| crystal | space group | case | theory | theoretical widest gap near the Fermi level [eV] | theoretical gap between filled and empty levels [eV] |
|---|---|---|---|---|---|
| Ga5N2As2Sb | R3m | Si_As (site 1 of 2), 1-in-8 replacement | hybrid DFT (HSE06) | 0.327 | 0.000 |